MACE-MPA-0 (machine-learned potential) gives CrMo2Si6 (C222, no. 21) a formation energy of -0.43 eV/atom.